DFT results

crystal & symmetry & method & result \\
\hline
BaLa2O2 & I4/mmm & r2SCAN+rVV10 & electrons per atom (filled shells, Ba 5p) 6.0; band centre from the Fermi level (filled shells, Ba 5p) -14.54 eV; electrons per atom (filled shells, La 5d) 1.4; band centre from the Fermi level (filled shells, La 5d) -3.86 eV; electrons per atom (filled shells, La 4f) 0.2; band centre from the Fermi level (filled shells, La 4f) -4.44 eV \\
La3Co2In3 & C2/m & DFT (r2SCAN) & electrons per atom (filled shells, In 5s) 1.2; band centre from the Fermi level (filled shells, In 5s) -5.68 eV; electrons per atom (filled shells, In 5p) 2.1; band centre from the Fermi level (filled shells, In 5p) -1.96 eV \\
tetragonal Ge3 La2 Pd4 Sb1 & P$\bar{4}$m2 & DFT (r2SCAN) & electrons per atom (filled shells, Ge 4s) 1.4; band centre from the Fermi level (filled shells, Ge 4s) -8.69 eV; electrons per atom (filled shells, Ge 4p) 2.8; band centre from the Fermi level (filled shells, Ge 4p) -3.07 eV; electrons per atom (filled shells, Sb 5s) 1.5; band centre from the Fermi level (filled shells, Sb 5s) -9.98 eV \\
RbCu2(CN)3·H2O & P21/c & r2SCAN+rVV10 & electrons per atom (filled shells, Rb 4p) 6.0; band centre from the valence band top (filled shells, Rb 4p) -10.19 eV; electrons per atom (filled shells, Cu 3d) 9.6; band centre from the valence band top (filled shells, Cu 3d) -1.43 eV; electrons per atom (filled shells, C 2p) 2.6; band centre from the valence band top (filled shells, C 2p) -4.37 eV \\